* the gas-phase ion-pair formation e⁻ + NbBr3 → NbBr2⁺ + Br⁻ + e⁻: ωB97M-V//ωB97X-D3(BJ) (remark: not checked against measurements) thermodynamic threshold (T = 0 K) 8.28 eV
* gas-phase dissociative ionization e⁻ + n-C5H12 → CH3CH2CH2CH2CH2 + H⁺ + 2 e⁻, parent molecule: pentane: B2GP-PLYP-D3(BJ)//ωB97X-D3(BJ) (remark: this method's mean absolute error is over its lab check's limit) thermodynamic threshold (T = 0 K) 17.79 eV
* the gas-phase dissociative electron attachment e⁻ + CH2ClBr → CHClBr⁻ + H: r²SCAN-D4//ωB97X-D3(BJ) (remark: not checked against measurements) thermodynamic threshold (T = 0 K) 2.47 eV
* gas-phase dissociative electron attachment e⁻ + Ir(C5Me5) → Ir + C5Me5⁻: PBE0-D3(BJ)//ωB97X-D3(BJ) (remark: not checked against measurements; includes a large, rough spin-orbit shift; a ground state's spin is unsure) thermodynamic threshold (T = 0 K) 1.81 eV
* gas-phase dissociative attachment (e + Ta(NH$_{2}$) → NH$_{2}$ + Ta⁻): ωB97M-V//ωB97X-D3(BJ) (remark: not checked against measurements; an atom's spin-orbit lowering may be too small) thermodynamic threshold (T = 0 K) 4.08 eV
* the gas-phase dissociative ionization e⁻ + TeO2Br → TeOBr⁺ + O + 2 e⁻: CCSD(T)//ωB97X-D3(BJ) (remark: not checked against measurements) thermodynamic threshold (T = 0 K) 11.33 eV
* gas-phase ion-pair formation e⁻ + MoO2(NMe2)2 → MoO2(NMe2)⁻ + NMe2⁺ + e⁻: B2GP-PLYP-D3(BJ)//ωB97X-D3(BJ) (remark: not checked against measurements; a ground state's spin is unsure; the ion is taken intact, though it has a lower isomer) thermodynamic threshold (T = 0 K) 10.92 eV
* gas-phase ion-pair formation e⁻ + Me2S2 → SMe⁺ + SMe⁻ + e⁻, parent molecule: dimethyl disulfide: r²SCAN-D4//ωB97X-D3(BJ) (remark: not checked against measurements) thermodynamic threshold (T = 0 K) 10.01 eV
* the gas-phase dissociative ionization e⁻ + CH3Br → CH2Br + H⁺ + 2 e⁻: ωB97M-V//ωB97X-D3(BJ) thermodynamic threshold (T = 0 K) 17.71 eV
* the gas-phase dissociative ionization e⁻ + AlMe(nPr) → AlMe + nPr⁺ (rearranged) + 2 e⁻: CCSD(T)//ωB97X-D3(BJ) (remark: not checked against measurements) thermodynamic threshold (T = 0 K) 8.90 eV
* As⁺ + Br + 2e⁻ channel of gas-phase AsBr electron ionization: CCSD(T)//ωB97X-D3(BJ) (remark: not checked against measurements; an atom's spin-orbit lowering may be too small) thermodynamic threshold (T = 0 K) 12.25 eV
* VCl + O⁻ channel of DEA to gaseous VOCl: r²SCAN-D4//ωB97X-D3(BJ) (remark: not checked against measurements) thermodynamic threshold (T = 0 K) 4.97 eV
* Ga⁺ + Cl + 2e⁻ channel of gas-phase GaCl electron ionization: PBE0-D3(BJ)//ωB97X-D3(BJ) (remark: not checked against measurements) thermodynamic threshold (T = 0 K) 10.77 eV
* electron-induced cleavage of a free MoCl(NH$_{2}$) molecule into neutral MoCl, the NH$_{2}$⁺ fragment ion and 2 outgoing electrons: r²SCAN-D4//ωB97X-D3(BJ) (remark: not checked against measurements) thermodynamic threshold (T = 0 K) 14.37 eV
* VO⁻ formation by electron attachment to gas-phase VO$_{2}$ with loss of a neutral oxygen atom: r²SCAN-D4//ωB97X-D3(BJ) (remark: not checked against measurements) thermodynamic threshold (T = 0 K) 4.95 eV
* gas-phase dissociative electron attachment e⁻ + ZnEt(iBu) → ZnEt + iBu⁻: B2GP-PLYP-D3(BJ)//ωB97X-D3(BJ) (remark: not checked against measurements) thermodynamic threshold (T = 0 K) 2.89 eV
* electron-induced heterolytic cleavage VBr$_{3}$ → VBr$_{2}$⁺ + Br⁻ in the gas phase: ωB97M-V//ωB97X-D3(BJ) (remark: not checked against measurements) thermodynamic threshold (T = 0 K) 8.43 eV
* the gas-phase dissociative ionization e⁻ + ZnMe(NMe2) → Zn(NMe2)⁺ + CH3 + 2 e⁻: ωB97M-V//ωB97X-D3(BJ) (remark: not checked against measurements) thermodynamic threshold (T = 0 K) 10.54 eV
* gas-phase dissociative ionization e⁻ + SiHMeCl → SiHMe + Cl⁺ + 2 e⁻: ωB97M-V//ωB97X-D3(BJ) (remark: not checked against measurements) thermodynamic threshold (T = 0 K) 16.65 eV
* the gas-phase ion-pair formation e⁻ + RuCpEt(CO)2 → RuCp(CO)2⁻ + C2H5⁺ + e⁻: r²SCAN-D4//ωB97X-D3(BJ) (remark: not checked against measurements) thermodynamic threshold (T = 0 K) 8.47 eV
* gas-phase dissociative electron attachment e⁻ + GeH(vinyl) → Ge(vinyl) + H⁻: PBE0-D3(BJ)//ωB97X-D3(BJ) (remark: not checked against measurements) thermodynamic threshold (T = 0 K) 2.24 eV
* the gas-phase dissociative electron attachment e⁻ + SeHPh → SePh⁻ + H: r²SCAN-D4//ωB97X-D3(BJ) (remark: not checked against measurements) thermodynamic threshold (T = 0 K) 0.78 eV
* the gas-phase dissociative electron attachment e⁻ + TaEtCl → TaEt + Cl⁻: ωB97M-V//ωB97X-D3(BJ) (remark: not checked against measurements; a ground state's spin is unsure) thermodynamic threshold (T = 0 K) 1.61 eV
* gas-phase ion-pair formation e⁻ + InMe(tBu) → InMe⁻ + tBu⁺ + e⁻: B2GP-PLYP-D3(BJ)//ωB97X-D3(BJ) (remark: not checked against measurements) thermodynamic threshold (T = 0 K) 7.25 eV
* gas-phase dissociative ionization e⁻ + InH2(hmds) → InH2 + hmds⁺ (rearranged) + 2 e⁻, hmds: bis(trimethylsilyl)amido: ωB97M-V//ωB97X-D3(BJ) (remark: not checked against measurements) thermodynamic threshold (T = 0 K) 9.09 eV
* gas-phase ion-pair formation e⁻ + GaMe(NCO) → GaMe⁺ + NCO⁻ + e⁻: r²SCAN-D4//ωB97X-D3(BJ) (remark: not checked against measurements) thermodynamic threshold (T = 0 K) 7.39 eV
* gas-phase dissociative ionization e⁻ + SiH2(OtBu) → SiH(OtBu)⁺ + H + 2 e⁻: CCSD(T)//ωB97X-D3(BJ) (remark: not checked against measurements) thermodynamic threshold (T = 0 K) 10.40 eV
* gas-phase dissociative electron attachment e⁻ + SiMe2(NC4H8) → SiMe2 + NC4H8⁻, ligand: pyrrolidino: CCSD(T)//ωB97X-D3(BJ) (remark: not checked against measurements) thermodynamic threshold (T = 0 K) 2.28 eV
* gas-phase ion-pair formation e⁻ + CoCp(PH3) → CoCp⁻ + PH3⁺ + e⁻: r²SCAN-D4//ωB97X-D3(BJ) (remark: not checked against measurements; a structure keeps a stray imaginary mode) thermodynamic threshold (T = 0 K) 10.57 eV
* gas-phase dissociative ionization e⁻ + SnHMe3 → SnMe3⁺ + H + 2 e⁻: B2GP-PLYP-D3(BJ)//ωB97X-D3(BJ) (remark: not checked against measurements) thermodynamic threshold (T = 0 K) 9.45 eV
* the gas-phase dissociative ionization e⁻ + BMe(OH) → B(OH)⁺ + CH3 + 2 e⁻: B2GP-PLYP-D3(BJ)//ωB97X-D3(BJ) (remark: not checked against measurements) thermodynamic threshold (T = 0 K) 11.93 eV
* the gas-phase dissociative ionization e⁻ + MoCl(NH2) → MoCl⁺ + NH2 + 2 e⁻: PBE0-D3(BJ)//ωB97X-D3(BJ) (remark: not checked against measurements) thermodynamic threshold (T = 0 K) 11.45 eV